Computed values

Calculations on an N atom (in C6H18HfN3OZn; bonded to 2 C, Zn and Hf) of the adsorbed product of the step Zn-O-H* + Hf(NMe2)4 → Zn-O-Hf(NMe2)3* + HNMe2 (earlier: ZnMe2 binds at O-H and loses Me as CH4, then H2O replaces the grafted group's Me with OH, releasing CH4) on SiO₂(101) (α-cristobalite, single SiOH: 4.9 nm⁻²) (surface coverage 0.61 nm⁻²) with HSE06 ΔSCF on r2SCAN+rVV10 geometries (remark: its lab check passed, but had no case like this; the product may have lower forms) yield a core-level N 1s binding energy (from the vacuum level of the adsorbate-free surface, calibrated to one measured line) of 404.41 eV. With HSE06 ΔSCF on r2SCAN+rVV10 geometries, we obtain for an N atom (in H7HfIN3Si; bonded to H, Si and Hf) of the adsorbed product of the step Hf-N-H* + SiH2I2 → Hf-N-SiH2I* + HI (earlier: HfCl4 binds at N-H and loses Cl as HCl, then NH3 replaces the grafted group's Cl with NH2, releasing HCl (three times)) on (0001) surface of β-Si₃N₄ with NH₂ and NH coverages of 6.0 and 6.0 nm⁻² (surface coverage 0.67 nm⁻²) (remark: its lab check passed, but had no case like this; the product may have lower forms) a core-level N 1s binding energy (from the vacuum level of the adsorbate-free surface, calibrated to one measured line) of 400.91 eV and a core-level N 1s binding-energy shift (relative to the substrate's own line) of 0.47 eV.